Simulation summary

crystal, space group, functional, result
Ca2ZrO4, Pbam, r2SCAN meta-GGA, "root-mean-square displacement of calcium atoms along a at 298 K 0.069 angstrom; RMS atomic displacement (Ca, b axis, 298 K) 0.085 angstrom; square root of the c-axis mean-square displacement (MSD) of Ca at 298 K 0.068 angstrom; root-mean-square displacement of zirconium atoms along a at 298 K 0.068 angstrom; RMS atomic displacement (Zr, b axis, 298 K) 0.062 angstrom; square root of the c-axis mean-square displacement (MSD) of Zr at 298 K 0.057 angstrom"
Zn3B7O13F, R3c, r2SCAN meta-GGA, square root of the c-axis mean-square displacement (MSD) of Zn at 298 K 0.078 angstrom; r.m.s. amplitude of thermal vibration of Zn transverse to the c-axis at T = 298 K 0.076 angstrom; square root of the c-axis mean-square displacement (MSD) of B at 298 K 0.065 angstrom; r.m.s. amplitude of thermal vibration of B transverse to the c-axis at T = 298 K 0.060 angstrom; square root of the c-axis mean-square displacement (MSD) of O at 298 K 0.069 angstrom; r.m.s. amplitude of thermal vibration of O transverse to the c-axis at T = 298 K 0.063 angstrom
TbBi2O4I, P4/mmm, r2SCAN meta-GGA, square root of the c-axis mean-square displacement (MSD) of I at 298 K 0.131 angstrom; r.m.s. amplitude of thermal vibration of I transverse to the c-axis at T = 298 K 0.107 angstrom
tetragonal Bi2DyO4Br, P4/mmm, r2SCAN meta-GGA, square root of the c-axis mean-square displacement (MSD) of Br at 298 K 0.129 angstrom; r.m.s. amplitude of thermal vibration of Br transverse to the c-axis at T = 298 K 0.117 angstrom
Pr3Si2S8I, C2/c, r2SCAN meta-GGA, "root-mean-square displacement of sulfur atoms along a at 298 K 0.100 angstrom; RMS atomic displacement (S, b axis, 298 K) 0.101 angstrom; square root of the c-axis mean-square displacement (MSD) of S at 298 K 0.101 angstrom; root-mean-square displacement of iodine atoms along a at 298 K 0.109 angstrom; RMS atomic displacement (I, b axis, 298 K) 0.103 angstrom; square root of the c-axis mean-square displacement (MSD) of I at 298 K 0.192 angstrom"
monoclinic SrBON, P2_1/c, r2SCAN meta-GGA, "root-mean-square displacement of strontium atoms along a at 298 K 0.087 angstrom; RMS atomic displacement (Sr, b axis, 298 K) 0.082 angstrom; square root of the c-axis mean-square displacement (MSD) of Sr at 298 K 0.093 angstrom; root-mean-square displacement of boron atoms along a at 298 K 0.075 angstrom; RMS atomic displacement (B, b axis, 298 K) 0.073 angstrom; square root of the c-axis mean-square displacement (MSD) of B at 298 K 0.089 angstrom"
monoclinic AlNdGe2O7, P2_1/c, r2SCAN meta-GGA, "root-mean-square displacement of neodymium atoms along a at 298 K 0.067 angstrom; RMS atomic displacement (Nd, b axis, 298 K) 0.057 angstrom; square root of the c-axis mean-square displacement (MSD) of Nd at 298 K 0.065 angstrom; root-mean-square displacement of aluminum atoms along a at 298 K 0.065 angstrom; RMS atomic displacement (Al, b axis, 298 K) 0.071 angstrom; square root of the c-axis mean-square displacement (MSD) of Al at 298 K 0.060 angstrom"
monoclinic Ni2ZnAgF8, C2/m, r2SCAN+U, "root-mean-square displacement of silver atoms along a at 298 K 0.098 angstrom; RMS atomic displacement (Ag, b axis, 298 K) 0.084 angstrom; square root of the c-axis mean-square displacement (MSD) of Ag at 298 K 0.077 angstrom; root-mean-square displacement of zinc atoms along a at 298 K 0.091 angstrom; RMS atomic displacement (Zn, b axis, 298 K) 0.088 angstrom; square root of the c-axis mean-square displacement (MSD) of Zn at 298 K 0.082 angstrom"
K3MoO3(PO4), C2/m, r2SCAN meta-GGA, "root-mean-square displacement of potassium atoms along a at 298 K 0.124 angstrom; RMS atomic displacement (K, b axis, 298 K) 0.141 angstrom; square root of the c-axis mean-square displacement (MSD) of K at 298 K 0.132 angstrom; root-mean-square displacement of molybdenum atoms along a at 298 K 0.100 angstrom; RMS atomic displacement (Mo, b axis, 298 K) 0.099 angstrom; square root of the c-axis mean-square displacement (MSD) of Mo at 298 K 0.086 angstrom"
CeMg2Si2-type Pd2BaAs2, -, r2SCAN meta-GGA, square root of the c-axis mean-square displacement (MSD) of Ba at 298 K 0.119 angstrom; r.m.s. amplitude of thermal vibration of Ba transverse to the c-axis at T = 298 K 0.100 angstrom; square root of the c-axis mean-square displacement (MSD) of Pd at 298 K 0.146 angstrom; r.m.s. amplitude of thermal vibration of Pd transverse to the c-axis at T = 298 K 0.108 angstrom; square root of the c-axis mean-square displacement (MSD) of As at 298 K 0.102 angstrom; r.m.s. amplitude of thermal vibration of As transverse to the c-axis at T = 298 K 0.101 angstrom
FeBr3, R-3, r2SCAN+U+rVV10, square root of the c-axis mean-square displacement (MSD) of Fe at 298 K 0.140 angstrom; r.m.s. amplitude of thermal vibration of Fe transverse to the c-axis at T = 298 K 0.119 angstrom; square root of the c-axis mean-square displacement (MSD) of Br at 298 K 0.141 angstrom; r.m.s. amplitude of thermal vibration of Br transverse to the c-axis at T = 298 K 0.132 angstrom
orthorhombic AlCaSr2O4F, Fmmm, r2SCAN meta-GGA, "root-mean-square displacement of fluorine atoms along a at 298 K 0.078 angstrom; RMS atomic displacement (F, b axis, 298 K) 0.101 angstrom; square root of the c-axis mean-square displacement (MSD) of F at 298 K 0.130 angstrom"
triclinic ZnS2O7 (zinc pyrosulfate), P-1, r2SCAN meta-GGA, "root-mean-square displacement of zinc atoms along a at 298 K 0.093 angstrom; RMS atomic displacement (Zn, b axis, 298 K) 0.101 angstrom; square root of the c-axis mean-square displacement (MSD) of Zn at 298 K 0.099 angstrom; root-mean-square displacement of sulfur atoms along a at 298 K 0.089 angstrom; RMS atomic displacement (S, b axis, 298 K) 0.094 angstrom; square root of the c-axis mean-square displacement (MSD) of S at 298 K 0.095 angstrom"
monoclinic Hf4Ca4O11, Pm, r2SCAN meta-GGA, "root-mean-square displacement of oxygen atoms along a at 298 K 0.083 angstrom; RMS atomic displacement (O, b axis, 298 K) 0.096 angstrom; square root of the c-axis mean-square displacement (MSD) of O at 298 K 0.083 angstrom"
wurtz-stannite CdAg2SiS4, -, r2SCAN meta-GGA, "root-mean-square displacement of silicon atoms along a at 298 K 0.102 angstrom; RMS atomic displacement (Si, b axis, 298 K) 0.107 angstrom; square root of the c-axis mean-square displacement (MSD) of Si at 298 K 0.104 angstrom; root-mean-square displacement of sulfur atoms along a at 298 K 0.130 angstrom; RMS atomic displacement (S, b axis, 298 K) 0.125 angstrom; square root of the c-axis mean-square displacement (MSD) of S at 298 K 0.124 angstrom"
monoclinic SnAg2F7, C2/c, r2SCAN meta-GGA, "root-mean-square displacement of fluorine atoms along a at 298 K 0.143 angstrom; RMS atomic displacement (F, b axis, 298 K) 0.133 angstrom; square root of the c-axis mean-square displacement (MSD) of F at 298 K 0.158 angstrom"
rhombohedral Ga3O7P, R3m, r2SCAN meta-GGA, square root of the c-axis mean-square displacement (MSD) of Ga at 298 K 0.064 angstrom; r.m.s. amplitude of thermal vibration of Ga transverse to the c-axis at T = 298 K 0.068 angstrom; square root of the c-axis mean-square displacement (MSD) of P at 298 K 0.054 angstrom; r.m.s. amplitude of thermal vibration of P transverse to the c-axis at T = 298 K 0.073 angstrom; square root of the c-axis mean-square displacement (MSD) of O at 298 K 0.088 angstrom; r.m.s. amplitude of thermal vibration of O transverse to the c-axis at T = 298 K 0.094 angstrom
CaGe(SO4)3, R3c, r2SCAN meta-GGA, square root of the c-axis mean-square displacement (MSD) of O at 298 K 0.119 angstrom; r.m.s. amplitude of thermal vibration of O transverse to the c-axis at T = 298 K 0.111 angstrom
KNa2P3O9, P-1, r2SCAN meta-GGA, "root-mean-square displacement of phosphorus atoms along a at 298 K 0.106 angstrom; RMS atomic displacement (P, b axis, 298 K) 0.111 angstrom; square root of the c-axis mean-square displacement (MSD) of P at 298 K 0.100 angstrom; root-mean-square displacement of oxygen atoms along a at 298 K 0.127 angstrom; RMS atomic displacement (O, b axis, 298 K) 0.133 angstrom; square root of the c-axis mean-square displacement (MSD) of O at 298 K 0.121 angstrom"
orthorhombic YLu7O12, I2_12_12_1, r2SCAN meta-GGA, "root-mean-square displacement of oxygen atoms along a at 298 K 0.072 angstrom; RMS atomic displacement (O, b axis, 298 K) 0.072 angstrom; square root of the c-axis mean-square displacement (MSD) of O at 298 K 0.072 angstrom"
NaAgZr2F11, P-1, r2SCAN meta-GGA, "root-mean-square displacement of sodium atoms along a at 298 K 0.129 angstrom; RMS atomic displacement (Na, b axis, 298 K) 0.143 angstrom; square root of the c-axis mean-square displacement (MSD) of Na at 298 K 0.180 angstrom; root-mean-square displacement of silver atoms along a at 298 K 0.105 angstrom; RMS atomic displacement (Ag, b axis, 298 K) 0.110 angstrom; square root of the c-axis mean-square displacement (MSD) of Ag at 298 K 0.097 angstrom"
ZnVO3, Pnma, r2SCAN+U, "root-mean-square displacement of zinc atoms along a at 298 K 0.081 angstrom; RMS atomic displacement (Zn, b axis, 298 K) 0.092 angstrom; square root of the c-axis mean-square displacement (MSD) of Zn at 298 K 0.082 angstrom; root-mean-square displacement of vanadium atoms along a at 298 K 0.059 angstrom; RMS atomic displacement (V, b axis, 298 K) 0.065 angstrom; square root of the c-axis mean-square displacement (MSD) of V at 298 K 0.065 angstrom"
monoclinic WRb2Br6, C2/m, r2SCAN+U+rVV10, "root-mean-square displacement of bromine atoms along a at 298 K 0.183 angstrom; RMS atomic displacement (Br, b axis, 298 K) 0.181 angstrom; square root of the c-axis mean-square displacement (MSD) of Br at 298 K 0.182 angstrom"
orthorhombic WMg3N4, Pmn2_1, r2SCAN meta-GGA, "root-mean-square displacement of magnesium atoms along a at 298 K 0.073 angstrom; RMS atomic displacement (Mg, b axis, 298 K) 0.073 angstrom; square root of the c-axis mean-square displacement (MSD) of Mg at 298 K 0.083 angstrom; root-mean-square displacement of tungsten atoms along a at 298 K 0.054 angstrom; RMS atomic displacement (W, b axis, 298 K) 0.054 angstrom; square root of the c-axis mean-square displacement (MSD) of W at 298 K 0.061 angstrom"
orthorhombic AgYSrTe2Se, Cmcm, r2SCAN+rVV10, "root-mean-square displacement of selenium atoms along a at 298 K 0.098 angstrom; RMS atomic displacement (Se, b axis, 298 K) 0.105 angstrom; square root of the c-axis mean-square displacement (MSD) of Se at 298 K 0.096 angstrom"
InAsO3, R3m, r2SCAN meta-GGA, square root of the c-axis mean-square displacement (MSD) of In at 298 K 0.088 angstrom; r.m.s. amplitude of thermal vibration of In transverse to the c-axis at T = 298 K 0.084 angstrom; square root of the c-axis mean-square displacement (MSD) of As at 298 K 0.087 angstrom; r.m.s. amplitude of thermal vibration of As transverse to the c-axis at T = 298 K 0.102 angstrom; square root of the c-axis mean-square displacement (MSD) of O at 298 K 0.103 angstrom; r.m.s. amplitude of thermal vibration of O transverse to the c-axis at T = 298 K 0.117 angstrom
monoclinic Sr2LiSiO4F, P2_1/m, r2SCAN meta-GGA, "root-mean-square displacement of fluorine atoms along a at 298 K 0.095 angstrom; RMS atomic displacement (F, b axis, 298 K) 0.099 angstrom; square root of the c-axis mean-square displacement (MSD) of F at 298 K 0.131 angstrom"
Ni2Ga3, P-3m1, r2SCAN meta-GGA, square root of the c-axis mean-square displacement (MSD) of Ni at 298 K 0.068 angstrom; r.m.s. amplitude of thermal vibration of Ni transverse to the c-axis at T = 298 K 0.074 angstrom; square root of the c-axis mean-square displacement (MSD) of Ga at 298 K 0.079 angstrom; r.m.s. amplitude of thermal vibration of Ga transverse to the c-axis at T = 298 K 0.080 angstrom
tetragonal AlGaBiSe4, P4/nnc, r2SCAN+rVV10, square root of the c-axis mean-square displacement (MSD) of Bi at 298 K 0.111 angstrom; r.m.s. amplitude of thermal vibration of Bi transverse to the c-axis at T = 298 K 0.117 angstrom; square root of the c-axis mean-square displacement (MSD) of Ga at 298 K 0.089 angstrom; r.m.s. amplitude of thermal vibration of Ga transverse to the c-axis at T = 298 K 0.123 angstrom; square root of the c-axis mean-square displacement (MSD) of Al at 298 K 0.089 angstrom; r.m.s. amplitude of thermal vibration of Al transverse to the c-axis at T = 298 K 0.115 angstrom
orthorhombic ordered Sr0.5Ca0.5CO3, Pmc2_1, r2SCAN meta-GGA, "root-mean-square displacement of carbon atoms along a at 298 K 0.088 angstrom; RMS atomic displacement (C, b axis, 298 K) 0.085 angstrom; square root of the c-axis mean-square displacement (MSD) of C at 298 K 0.089 angstrom; root-mean-square displacement of oxygen atoms along a at 298 K 0.109 angstrom; RMS atomic displacement (O, b axis, 298 K) 0.104 angstrom; square root of the c-axis mean-square displacement (MSD) of O at 298 K 0.123 angstrom"
rhombohedral In3BiSr2O8, R3m, r2SCAN meta-GGA, square root of the c-axis mean-square displacement (MSD) of O at 298 K 0.103 angstrom; r.m.s. amplitude of thermal vibration of O transverse to the c-axis at T = 298 K 0.092 angstrom
Sr2MgSbAs, Cmc21, r2SCAN+rVV10, "root-mean-square displacement of antimony atoms along a at 298 K 0.091 angstrom; RMS atomic displacement (Sb, b axis, 298 K) 0.101 angstrom; square root of the c-axis mean-square displacement (MSD) of Sb at 298 K 0.094 angstrom; root-mean-square displacement of arsenic atoms along a at 298 K 0.088 angstrom; RMS atomic displacement (As, b axis, 298 K) 0.104 angstrom; square root of the c-axis mean-square displacement (MSD) of As at 298 K 0.114 angstrom"